With PBE+D3(BJ), we obtain for WReSSe3 in P3m1 a formation enthalpy of -0.4 eV per atom.